Within r2SCAN, C on Si's site next to a vacancy of O in α-quartz SiO2 in P3221 (net spin 1 μB at charge +1 and 0 μB at charge 0, in a metastable form at charge +1) (remark: one charge is never the lowest (negative U); one vibration describes it poorly; from an extrapolated curve; such barriers missed their lab check, and real ones can be far lower) is found to have a classical capture barrier from the configuration-coordinate curves (hole capture at charge 0) of 0.09 eV and a Marcus capture barrier (hole capture at charge 0) of 0.03 eV. Within r2SCAN, the P_{N}-Va_{N} associate in α-GaN (net spin 1 μB at charge 0 and 0 μB at charge -1) (remark: such barriers missed their lab check, and real ones can be far lower) is found to have a classical capture barrier from the configuration-coordinate curves (electron capture at charge 0) of 0.12 eV, a Marcus capture barrier (electron capture at charge 0) of 0.12 eV, a classical capture barrier from the configuration-coordinate curves (hole capture at charge -1) of 1.48 eV and a Marcus capture barrier (hole capture at charge -1) of 1.06 eV. Pt_{Si} in 3C-SiC (net spin 0 μB at charge +2 and 1 μB at charge +1) was studied in HISS (remark: the same atoms are lower as another defect; the carrier changes its orbital on the way; from an extrapolated curve; such barriers missed their lab check, and real ones can be far lower), where its classical capture barrier from the configuration-coordinate curves (electron capture at charge +2) equals 1.81 eV. Interstitial Zr in monoclinic ZrO2 in P21/c (net spin 0 μB at charge +4 and 1 μB at charge +3) was studied in DD-r2SCAN (remark: an unsure charge correction; from an extrapolated curve; such barriers missed their lab check, and real ones can be far lower), where its classical capture barrier from the configuration-coordinate curves (electron capture at charge +4) equals 1.04 eV.